crystal & symmetry & system & functional & remark & result \\
\hline
a shorted capacitor of polar (Pca21) Hf0.5Zr0.5O2 (001) between RuAl(110) electrodes & - & 8 cation planes thick, ordered alloy, CsCl-type RuAl strained to fit the film, abrupt single-domain model, polarization counted from cubic fluorite, with 1/2 F added for each outermost cation at its top interface, at the top electrode & PBEsol with a finer k-mesh on r2SCAN+rVV10 geometries & the same calculation in r2SCAN+rVV10 missed its lab check; includes any change in the interface's bonding & change in electron barrier height on polarisation reversal (pointing away from the electrode minus towards it) -0.55 eV \\
monoclinic ZrO2 & P21/c & Tc on Zr's site, charge 0, spin 3/2, about C1 symmetry, nucleus: O with 1 Tc at 1.94 Å and 2 Zr at 2.07 to 2.18 Å, 1.94 Å from the atom with the most spin & HSE06 & - & ¹⁷O A-tensor eigenvalue of smallest magnitude -4.41 MHz; principal component of A(¹⁷O) with the second-largest magnitude 5.60 MHz; largest-magnitude principal value of the ¹⁷O hyperfine tensor -5.88 MHz; core-polarization contribution to the ¹⁷O isotropic hyperfine coupling constant 3.82 MHz \\
amorphous 4:1:1 indium-gallium-zinc oxide & - & O atom (bonded to 3 In; 3.13 Å from the defect) at an O vacancy (charge +2; the missing O was bonded to 2 In and 1 Ga; nearest metals In at 2.3 Å, Ga at 2.6 Å, In at 2.8 Å, Zn at 3.0 Å and In at 3.8 Å) & HSE06 on r2SCAN geometries & such values missed their lab check; a learned potential made the glass & C_Q (e²qQ/h) of ¹⁷O 4.23 MHz \\
NbB2 & P6/mmm & H trapped at a vacancy of Nb, H next to 1 B & r2SCAN & not checked against measurements; the real crystal is probably full of vacancies, unlike this ideal one & binding energy of interstitial hydrogen to the vacancy excluding ZPE (positive for attraction) 1.08 eV; binding energy E$_b$ between the vacancy and the H interstitial (zero-point vibrations included, positive if binding is favourable) 1.12 eV \\
amorphous 10:1:1 indium-gallium-zinc oxide & - & H atom (neighbours Ga at 1.64 Å (which has 3 O), In at 2.30 Å (5 O); nearest O at 2.83 and 2.85 Å) at an O vacancy holding one H (charge +1; as H on metal; the missing O was bonded to 3 In and 1 Ga; nearest metals Ga at 1.9 Å, In at 2.3 Å, In at 2.5 Å, In at 2.8 Å and In at 3.5 Å) & HSE06 on r2SCAN geometries & such values missed their lab check, which had only other elements; a learned potential made the glass & ²H NMR quadrupolar coupling parameter C_Q 0.059 MHz; quadrupole asymmetry parameter η 0.17 \\
α-cristobalite SiO2(101) with 4.9 single silanols per nm² & - & reaction O-Co(C5H5)* + NH3 → O-Co(NH2)* + CpH (co-reactant's ligand exchange; following O-H* + CoCp2 → O-Co(C5H5)* + CpH; the grafted Co is bonded to one O and one OH of the surface), 1.63 nm² cell & transition-state theory on r2SCAN+rVV10 & this method missed its lab check on barriers; a spin crossing wasn't calculated; its electronic state is in doubt; the products lie above the transition state; the reference surface isn't in its lowest form & log10 of the rate in s⁻¹ per unoccupied site for gas-phase reactant at 1 Torr crossing the barrier at 400 °C -1.7 \\
interstitial H in amorphous In-Ga oxide (In:Ga = 2:1) & - & 180-atom sample no. 4 & HSE06 + transition-state theory with r2SCAN prefactors & a learned potential made the glass; the activation energy is too high, to judge by measurements & base-10 logarithm of the defect diffusivity in cm²/s at 100 °C in the +1 charge state -17.3; base-10 logarithm of the defect diffusivity in cm²/s at 200 °C in the +1 charge state -14.2; base-10 logarithm of the defect diffusivity in cm²/s at 300 °C in the +1 charge state -12.1 \\
Ga$_2$O$_3$ with an amorphous structure & - & O atom (bonded to 3 Ga; 3.12 Å from the defect) at interstitial H (charge +1; as a hydroxyl; nearest metals Ga at 2.5 Å, Ga at 2.5 Å, Ga at 2.6 Å, Ga at 2.8 Å and Ga at 2.8 Å) & HSE06 on r2SCAN geometries & such values missed their lab check; a learned potential made the glass & C_Q (e²qQ/h) of ¹⁷O 5.70 MHz \\